DFT results

compound & space group & case & theory & remark & result \\
\hline
Mg2Y4MnCrB2 & I4/mmm & - & SCAN+rVV10 & doubtful: the average over energy may be far from the value at the Fermi level itself, and can even change the other way & electronic density of states near the Fermi level (within about 0.4 eV) 0.529 states/eV per atom \\
MgV$_{5}$Ru$_{6}$ & - & slab model of the (001) surface, approximately 13 Å thick, {110} in cubic notation, with nickel replacing the outermost ruthenium & r²SCAN & - & theoretical E$_{g}$ 0.00 eV \\